First-principles data

Task: estimate the ωB97X-D3(BJ) result for gaseous AgCl(CO) (name: carbonylchlorosilver).
Answer: Hirshfeld charge on the Ag atom 0.34 e, Hirshfeld charge on the Cl atom -0.43 e and Hirshfeld charge on the carbonyl ligand 0.09 e